Task: estimate the r2SCAN with semicore states result for an O atom (bonded to 1 Ga and 3 Zn at 1.92 to 2.00 Å) in amorphous InGaZnO4 with a low mass density of 5.53 g cm⁻³ (defect-free, quenched sample 8) (remark: such values missed their lab check; a learned potential made the glass).
Answer: quadrupole coupling C_Q of ¹⁷O -1.44 MHz